Computed values

| Crystal | Space group | System | Functional | Remark | Result |
|---|---|---|---|---|---|
| MoWS4 | P-6m2 | -0.5% biaxial strain in the (0001) plane | GFN1-xTB (tight binding) | doubtful: it relaxed to a cell whose proportions differ from the given one's by over 8% | lowest ω<sub>opt</sub>(Γ) (< 0 if imaginary) 23.20 cm-1 |
| GeSiO<sub>4</sub> | Cmmm, #65 | +3% uniaxial deformation along [010] | DFT (PBEsol) | - | lowest ω<sub>opt</sub>(Γ) (< 0 if imaginary) 181.8 cm-1; average high-frequency dielectric constant 3.945 |
| Al<sub>2</sub>PAs | R3m, #160 | -0.5% uniaxial deformation along [1-100] | DFT (PBEsol) | - | lowest ω<sub>opt</sub>(Γ) (< 0 if imaginary) 84.79 cm-1; average high-frequency dielectric constant 8.891; static refractive index n(0) averaged over directions 2.982 |
| Rb<sub>6</sub>SbPTe<sub>8</sub> | Amm2, #38 | - | PET-OMat-S (machine-learned potential) | - | lowest ω<sub>opt</sub>(Γ) (< 0 if imaginary) 11.43 cm-1 |
| InLiO | P4/mmm | at 2.5 GPa | DFT (PBEsol) | - | lowest ω<sub>opt</sub>(Γ) (< 0 if imaginary) 78.54 cm-1 |
| Pb4TeSe3 | Pm-3m | -3.6% uniaxial strain along [111], other dimensions held | DFT (PBEsol) | - | lowest ω<sub>opt</sub>(Γ) (< 0 if imaginary) 17.21 cm-1 |
| L12 SnPd<sub>3</sub> | - | - | MACE-MPA-0+D3(BJ) (machine-learned potential) | - | lowest ω<sub>opt</sub>(Γ) (< 0 if imaginary) 117.4 cm-1 |
| ω-Ta | P6/mmm | - | rev-vdW-DF2 | - | lowest ω<sub>opt</sub>(Γ) (< 0 if imaginary) -111.9 cm-1 |
| Mo<sub>2</sub>Nb | P-3m1, #164 | - | DFT (PBEsol) | - | lowest ω<sub>opt</sub>(Γ) (< 0 if imaginary) 203.6 cm-1 |
| HfMoCN | P4/mmm, #123 | - | SevenNet-l3i5 (machine-learned potential) | - | lowest ω<sub>opt</sub>(Γ) (< 0 if imaginary) -166.5 cm-1 |
| Co<sub>6</sub>WTa | P4/mmm, #123 | - | SevenNet-0 (machine-learned potential) | - | lowest ω<sub>opt</sub>(Γ) (< 0 if imaginary) 83.40 cm-1 |
| SnGeSi<sub>4</sub> | Imm2, #44 | (001) biaxial strain, ε = -0.75% | GFN1-xTB (tight binding) | - | lowest ω<sub>opt</sub>(Γ) (< 0 if imaginary) 49.88 cm-1 |